DFT results

At the ωB97X-D3(BJ) level, gaseous Ir(SiH3)(CO)3 (name: tricarbonyl(silyl)iridium) shows a widest C–Ir–Si angle of 179 degrees.